Simulation summary

crystal & system & method & remark & result \\
\hline
the reaction Ru(acac)2(CO)2* → Ru(acac)(CO)2* + acac* on Ru(0001) precovered with 12.6 Si per nm² & 1.59 nm² cell, acac: acetylacetonate & harmonic transition-state theory on r²SCAN+rVV10//rev-vdW-DF2 & the same calculation in rev-vdW-DF2 missed its lab check on clean surfaces' barriers; the surface itself rearranges; an adsorbed state may be short-lived; the layer has a lower arrangement that the search missed; the search may have missed a lower arrangement of the layer; the path may rise further; only an estimate, as no saddle converged; may be too fast, as any rise to the separated fragments isn't counted & log10 of the forward rate constant in s⁻¹ (200 °C) 4.0; log10 of the forward rate constant in s⁻¹ (300 °C) 5.4; log10 of the forward rate constant in s⁻¹ (400 °C) 6.5 \\
the reaction MoCp2Cl2* → MoCp2Cl* + Cl* on Mo(110) precovered with 11.4 Si per nm² & 1.75 nm² cell & harmonic transition-state theory on RPBE//rev-vdW-DF2 & the surface itself rearranges; may be too fast, as any rise to the separated fragments isn't counted; the reactant is unbound in this method, so this means little & log10 of the forward rate constant in s⁻¹ (200 °C) 13.0; log10 of the forward rate constant in s⁻¹ (300 °C) 13.0; log10 of the forward rate constant in s⁻¹ (400 °C) 13.0 \\
reaction Mo(CH3NCH2)(N(CH3)2)* → Mo(N(CH3)2)* + CH3NCH2* on Mo/Si-terminated tetragonal MoSi2(110) & - & harmonic transition-state theory on r²SCAN+rVV10//rev-vdW-DF2 & the same calculation in rev-vdW-DF2 missed its lab check on barriers; the saddle has no imaginary mode on a rigid slab; a much lower path may exist & log10 of the forward rate constant in s⁻¹ (200 °C) -3.6; log10 of the forward rate constant in s⁻¹ (300 °C) -0.6; log10 of the forward rate constant in s⁻¹ (400 °C) 1.5; log10 of the backward rate constant in s⁻¹ (300 °C, per site at unit coverages) 3.4 \\
Al(CH$_3$)$_2$BrCl* → Al(CH$_3$)$_2$Br* + Cl* on D0₂₃-ZrAl$_3$(110), Al-terminated & - & harmonic transition-state theory on optB88-vdW//rev-vdW-DF2 & the same calculation in rev-vdW-DF2 missed its lab check on barriers & log10 of the forward rate constant in s⁻¹ (200 °C) 7.3; log10 of the forward rate constant in s⁻¹ (300 °C) 8.2; log10 of the forward rate constant in s⁻¹ (400 °C) 8.9; log10 of the backward rate constant in s⁻¹ (300 °C, per site at unit coverages) 6.3 \\
the reaction Hf(NH3)Cl* → Hf(HCl)(NH2)* on Hf/N-terminated HfN(100) & - & harmonic transition-state theory on RPBE//rev-vdW-DF2 & the path's real top is probably higher; probably too high; only an estimate, as no saddle converged; a reactant or product has no intact minimum & log10 of the forward rate constant in s⁻¹ (200 °C) -4.1; log10 of the forward rate constant in s⁻¹ (300 °C) -1.1; log10 of the forward rate constant in s⁻¹ (400 °C) 1.0 \\
reaction HfCpCl3* → HfCpCl2* + Cl* on Si-terminated HfSi(210) (axes b < c < a) & - & harmonic transition-state theory on rev-vdW-DF2 & this method missed its lab check on barriers & log10 of the forward rate constant in s⁻¹ (200 °C) 8.8; log10 of the forward rate constant in s⁻¹ (300 °C) 9.5; log10 of the forward rate constant in s⁻¹ (400 °C) 10.0; log10 of the backward rate constant in s⁻¹ (300 °C, per site at unit coverages) 5.8; log10 of the reaction probability per collision from the gas (300 °C) 0.0 \\
RhCl(CO)$_2$(ads) → Rh(CO)$_2$(ads) + Cl(ads) on the Rh(100) surface & - & harmonic transition-state theory on optB88-vdW//rev-vdW-DF2 & the same calculation in rev-vdW-DF2 missed its lab check on barriers; it probably has a faster way to split & log10 of the forward rate constant in s⁻¹ (200 °C) 11.4; log10 of the forward rate constant in s⁻¹ (300 °C) 11.5; log10 of the forward rate constant in s⁻¹ (400 °C) 11.7; log10 of the backward rate constant in s⁻¹ (300 °C, per site at unit coverages) 7.6; log10 of the reaction probability per collision from the gas (300 °C) 0.0 \\
reaction of adsorbed cyclo[C(CO)CHCHCHCH] with adsorbed O to adsorbed cyclo[C(CO)CCHCHCH] and OH on Pt(111) & - & harmonic transition-state theory on RPBE//rev-vdW-DF2 & - & log10 of the forward rate constant in s⁻¹ (200 °C, per site at unit coverages) -0.9; log10 of the forward rate constant in s⁻¹ (300 °C, per site at unit coverages) 1.7; log10 of the forward rate constant in s⁻¹ (400 °C, per site at unit coverages) 3.5; log10 of the backward rate constant in s⁻¹ (300 °C, per site at unit coverages) 4.4 \\
bond-breaking step CH$_3$OH* → CH$_2$OH* + H* on fluorine-precovered iridium (211), 12.8 F nm⁻² & 1.09 nm² cell & harmonic transition-state theory on rev-vdW-DF2 & this method missed its lab check on clean surfaces' barriers & log10 of the forward rate constant in s⁻¹ (200 °C) 7.1; log10 of the forward rate constant in s⁻¹ (300 °C) 8.0; log10 of the forward rate constant in s⁻¹ (400 °C) 8.7; log10 of the backward rate constant in s⁻¹ (300 °C, per site at unit coverages) 9.6 \\
reaction IrF6* → IrF5* + F* on Si-terminated IrSi(011) (axes b < a < c) precovered with 7.6 CH3 per nm² & 1.57 nm² cell & harmonic transition-state theory on RPBE//rev-vdW-DF2 & the layer rearranges into a higher form than its reference, and a lower one may exist; may be too fast, as any rise to the separated fragments isn't counted & log10 of the forward rate constant in s⁻¹ (200 °C) 6.6; log10 of the forward rate constant in s⁻¹ (300 °C) 7.5; log10 of the forward rate constant in s⁻¹ (400 °C) 8.2 \\
SiH$_3$CH$_3$* → SiH$_2$CH$_3$* + H* on a NiSi(111) slab (Ni/Si-terminated) with a preadsorbed EtCp coverage of 1.9 nm⁻² & 1.54 nm² cell & harmonic transition-state theory on RPBE//rev-vdW-DF2 & no saddle was found on the path; the reactant is unbound in this method, so this means little & log10 of the forward rate constant in s⁻¹ (200 °C) 13.0; log10 of the forward rate constant in s⁻¹ (300 °C) 13.1; log10 of the forward rate constant in s⁻¹ (400 °C) 13.1 \\
Ni adatom formation via Ni(CH$_3$C(O)CHC(CH$_2$)O)* → Ni* + CH$_3$C(O)CHC(CH$_2$)O* on the Al-terminated (100) face of NiAl & - & harmonic transition-state theory on rev-vdW-DF2 & this method missed its lab check on barriers & log10 of the forward rate constant in s⁻¹ (200 °C) 2.5; log10 of the forward rate constant in s⁻¹ (300 °C) 4.3; log10 of the forward rate constant in s⁻¹ (400 °C) 5.6; log10 of the backward rate constant in s⁻¹ (300 °C, per site at unit coverages) 1.2 \\